Simulation summary

When one triplet O2 molecule in amorphous Al2O3 (at one cell's lowest site, centred 2.23 Å from the nearest atom of the undisturbed glass, closest contact O to O 2.41 Å, at rest) is calculated with r2SCAN+rVV10 (remark: a learned potential made the glass; the search can miss sites where the gas takes an electron or reacts), the atoms-in-molecules (AIM) net molecular charge is -0.11 e, the spin moment on the molecule normalized to the free-molecule value is 0.96, the bond length of the molecule is 1.226 angstrom, the maximum displacement d_max of any glass atom is 0.20 angstrom and the deformation energy of the glass is 0.20 eV.

We ran r²SCAN on La on Hf's site next to Nb on Hf's site in monoclinic HfO2 (P21/c) (charge 0, atom: Nb with 7 O at 1.87 to 2.24 Å, part of the defect) and found that its ground-state q_Bader(Nb) is 2.81 e.

We ran harmonic transition-state theory on r2SCAN+rVV10//rev-vdW-DF2 on the reaction Ni(CH2CHCH2)(Cp)* → Ni(CH2CHCH)(Cp)* + H* on Ni/Si-terminated NiSi(111) precovered with 2.6 Si per nm² (supercell area of 1.16 nm²) (remark: the same calculation in rev-vdW-DF2 missed its lab check on clean surfaces' barriers; may be too fast, as any rise to the separated fragments isn't counted) and found that its 200 °C forward rate constant, log10(k/s⁻¹) is 1.6, its 300 °C forward rate constant, log10(k/s⁻¹) is 3.7 and its 400 °C forward rate constant, log10(k/s⁻¹) is 5.1.

We ran r2SCAN ΔSCF on an O atom (neighbours Zn at 1.99 Å (which has 4 O), In at 2.13 Å (5 O), In at 2.14 Å (5 O), In at 2.15 Å (5 O); 2.81 Å from the defect) at an O vacancy (charge +2; the missing O was bonded to 3 In and 1 Zn; nearest metals In at 2.0 Å, Zn at 2.2 Å, In at 2.4 Å, In at 2.5 Å and In at 3.5 Å) in amorphous indium zinc oxide with an atomic In:Zn ratio of 1:1 (remark: not checked against measurements; a learned potential made the glass; without the cell's charged background, about 0.2 eV higher per unit of positive charge) and found that its XPS chemical shift ΔEb of the O 1s level relative to its mean in the defect-free film is 0.86 eV.